DFT results

amorphous SiO2/largely crystalline HfO2 with an oxide layer of Ho, at 3.6×10¹⁴ cations/cm²
functional: r²SCAN
remark: a learned potential made the glass; this method failed its lab check
Vth change: -0.063 V
increase in stack thickness: 1.286 Å
E_form per cation w.r.t. crystalline oxide: -0.138 eV